Within DFT-PBEsol, the solute element Au at the (111)-oriented free surface of Cu [Fm-3m, cubic] (12.4 Å terraces separated by type-A steps on unreconstructed (557), with one Au atom adsorbed in a threefold fcc terrace hollow for every 7.6 Å of step) is found to have a height above the unrelaxed terrace of 1.95 Å and a shortest Au-Cu distance of 2.49 Å.